B2 CuBe by DFT-r2SCAN → net magnetic moment μ 0.00 μB/atom
rhombohedral GeVO₃ [R3̄] by r2SCAN+U → net magnetic moment μ 0.00 μB/atom